First-principles data

formula, symmetry, functional, result
Ce2 Ge3 Zn6, P-62m, r2SCAN, CIE L* 81; a* coordinate in CIELAB color space -1; b* coordinate in CIELAB colour space 0.00; C* (CIELAB color) 1
Ge3 O8 Sn1, Immm, r2SCAN, number of electrons in occupied 4p states per Ge atom 1.0; barycentre of the filled part of the Ge 4p band referenced to the valence band edge E_v -5.06 eV; number of electrons in occupied 2p states per O atom 5.0; barycentre of the filled part of the O 2p band referenced to the valence band edge E_v -3.13 eV